Simulation summary

At the LAK on r2SCAN geometries level, an In atom (neighbours O at 2.15, 2.16, 2.18, 2.20, 2.22 and 2.27 Å; nearest metal In at 3.04 Å; 5.94 Å from the defect) at an O vacancy holding one H (charge 0; as H on metal; the missing O was bonded to 3 In and 1 Zn; nearest metals Zn at 2.1 Å, In at 2.1 Å, In at 2.2 Å, In at 2.4 Å and In at 3.4 Å) in a-In-Zn-O (cation ratio In:Zn = 5:1) (remark: not checked against measurements; a learned potential made the glass; it may ionize in a larger cell; the isotropic part lacks core polarization; this form is never the stable one in HSE06) shows a ¹¹⁵In hyperfine tensor average (Axx + Ayy + Azz)/3 of 33.8 MHz, a weakest principal hyperfine coupling to the indium-115 nucleus of 33.1 MHz, a ¹¹⁵In hyperfine coupling tensor principal component (intermediate in magnitude) of 33.6 MHz and a principal value of A(¹¹⁵In) with the largest magnitude of 34.8 MHz.
According to HSE06 on r2SCAN geometries, an O atom (bonded to 2 Ga and 1 Zn; 2.86 Å from the defect) at interstitial H (charge -1; as H on metal; nearest metals Ga at 1.6 Å, Ga at 1.9 Å, Ga at 2.6 Å, Zn at 2.7 Å and Zn at 3.2 Å) in a-Ga-Zn-O (cation ratio Ga:Zn = 2:1) (remark: such values missed their lab check; a learned potential made the glass; usually not the lowest form at this charge) has a ¹⁷O QCC (C_Q) of 3.14 MHz.
According to r2SCAN+rVV10, the reaction O-[C4H12NSi]* + Zr(NMe2)4 → O-Zr(NMe2)3* + [C4H12NSi]NMe2 (Zr(NMe2)4 = tetrakis(dimethylamido)zirconium) at a full inhibitor layer of bis(dimethylamino)dimethylsilane (bound by SiMe2(NMe2)2 + H* → SiC4H12N* + C2H7N; 2.1 per nm²) on a-SiO2 with a surface OH coverage of 4.1 per nm² (1.45 nm² cell) (remark: not checked against measurements; an unconfirmed saddle; one patch of a glass that a learned potential made; the slab has a lower form) has a transition-state energy relative to the separated reactants of 1.12 eV and a reaction barrier from the adsorbed state of 1.85 eV.
At the LAK + Landauer transport level, Si substituting for Al at the (101)[010] symmetric tilt grain boundary in θ-CuAl2 (1.08 solute atoms per nm²) (remark: the same calculation in r2SCAN missed its lab check on pure metals' clean boundaries; a lower structure of the clean boundary exists; may not be converged) shows an additional specific resistance due to the solute of 0.035 fΩ m², an areal resistance of 0.712 fΩ m², a mean electron reflectivity of 40.5 % and a Landauer G/A of 0.5693 ×10¹⁵ S/m².
At the transition-state theory on rev-vdW-DF2//r2SCAN+rVV10 (no better than guessing on published processes) level, the initial uptake of GeH4 with no inhibitor on bare buckled-dimer Si(100)-p(2×2) vs a-SiO2 (4.1 OH/nm²) (precursor at 10 Pa) (remark: this method missed its lab check on sticking probabilities; first steps on ideal surfaces, not a film's selectivity; one patch of a glass that a learned potential made; the reference surface relaxed to a lower form; the slab has a lower form; this approach missed its lab check on selectivity; uptake on bare Si may be too low) shows a log10 of the ratio of the uptake rate on bare Si to that on SiO2 at 400 °C of 10.5, a log10 of the ratio of the uptake rate on bare Si to that on SiO2 at 500 °C of 9.1 and a log10 of the ratio of the uptake rate on bare Si to that on SiO2 at 600 °C of 7.3.
According to DFT (r2SCAN), Cl on Al's site in Al5W (P6322) (the 2d Al site) has a relaxation volume V_rel calculated with a supercell of 216 lattice sites of 4.9 Å^3, a separation between the defect atom and its nearest W neighbour of 2.63 Å and an off-center displacement of the Cl defect atom of 0.33 Å.
According to DD-RSH-CAM, a Ta interstitial defect in tetragonal GeSi3 (P-4m2, tetragonal) (an ordered alloy) has a nearest-neighbour distance dNN of Ta (neighbour: Si), charge +2 of 2.49 Å, a nearest-neighbour distance dNN of Ta (neighbour: Si), charge +1 of 2.46 Å and a nearest-neighbour distance dNN of Ta (neighbour: Si), charge 0 of 2.45 Å.
According to RPBE//rev-vdW-DF2, the reaction EtCpH* → (EtCp)* + H* on Co/Si-terminated CoSi2(110) (EtCpH: 1-ethylcyclopentadiene) (remark: not checked against measurements) has a surface reaction energy ΔE, each adsorbate in its own cell of -0.10 eV.
At the HSE06 on r2SCAN geometries level, an H atom (of a hydroxyl; nearest O at 0.985 and 1.75 Å; its O has In at 2.13 Å (which has 5 O), In at 2.17 Å (6 O)) at an O vacancy holding two H (charge 0; as one H on metal and a hydroxyl; the missing O was bonded to 3 In; nearest metals In at 2.0 Å, In at 2.1 Å, In at 2.3 Å, Zn at 3.0 Å and Zn at 3.2 Å) in InGaZnO4 (amorphous) (remark: such values missed their lab check, which had only other elements; a learned potential made the glass; it may ionize in a larger cell; includes a lasting rearrangement of the glass) shows a ²H quadrupole coupling constant C_Q of 0.229 MHz and a η (EFG) of 0.04.
According to r2SCAN + T-matrix and Boltzmann transport, a H interstitial defect in wurtzite BeO (charge -1, no free-carrier scattering, 1e20 defects/cm³) (remark: this method missed its lab check on dopants that give free carriers; the defect's scattering is probably a little low) has an average inverse relaxation time for phonon-defect scattering at 3 THz of 0.67 ns⁻¹, an average inverse relaxation time for phonon-defect scattering at 4 THz of 2.1 ns⁻¹, an average inverse relaxation time for phonon-defect scattering at 6 THz of 11 ns⁻¹, an average inverse relaxation time for phonon-defect scattering at 8 THz of 55 ns⁻¹, an average inverse relaxation time for phonon-defect scattering at 12 THz of 120 ns⁻¹ and an average inverse relaxation time for phonon-defect scattering at 16 THz of 130 ns⁻¹.
At the rev-vdW-DF2 level, the band of the Si-H stretch of SiH bonded to Ge and two Si (one mode per cell) at the reacting site after the step Si2H6(g) → Si2H5* + H* (at the two atoms of one dimer (bare Si and bare Ge)) on pristine Si(001)(2×1) (2.4 nm² cell) (remark: the product may have lower forms) shows a bond length averaged over the stretching bonds of 1.506 Å.
At the r2SCAN+rVV10//rev-vdW-DF2 level, the reaction Mo((CH3)3CN)2Cl2* → Mo(CH3C(CH2)(CH3)N)((CH3)3CN)Cl2* + H* on Mo(110) precovered with 6.8 N per nm² (1.75 nm² cell) (remark: this method puts whole depositions too far uphill; the surface itself rearranges; the layer rearranges into a higher form than its reference, and a lower one may exist; it may split as it lands) shows a surface reaction energy ΔE, each adsorbate in its own cell of -0.28 eV.
At the scalar-relativistic r2SCAN level, a neutral Y atom interacting with a neutral Zr atom in vacuum (lowest electronic state found, the interaction energy over the bare nuclei's repulsion) (remark: not checked against measurements; r2SCAN's free Zr atom has a configuration that isn't the lowest in CCSD(T)) shows a screening function at r = 1.1 Å of 0.00640, a screening function at r = 1.2 Å of 0.00452, a screening function at r = 1.3 Å of 0.00318, a screening function at r = 1.4 Å of 0.00221, a screening function at r = 1.5 Å of 0.00150 and a screening function at r = 1.6 Å of 0.000984.
According to optB88-vdW//rev-vdW-DF2, the reaction cyclo[C(CHC)CH(O)CHCHCHCH]* → cyclo[C(CHC)CH(O)CCHCHCH]* + H* on Ru(10-15) (remark: not checked against measurements) has a surface reaction energy ΔE, each adsorbate in its own cell of 0.52 eV.
According to optB88-vdW//rev-vdW-DF2, the surface reaction CH2CHCH2(ads) + O(ads) → CH2CHCH(ads) + OH(ads) on Ni(111) (remark: the same calculation in rev-vdW-DF2 missed its lab check) has an Ea relative to separately adsorbed reactants of 1.28 eV.
According to DFT (PBEsol), the vacancy–Si complex (Va_In–Si_In) in cubic InP (F-43m, cubic) (in the lowest form on its migration path) (remark: the same calculation in r2SCAN missed its lab check) has a relaxation volume (charge state -2, electron reservoir at the VBM) of -42.8 Å^3 and a V_rel (q = -2, EF = CBM) of -68.6 Å^3.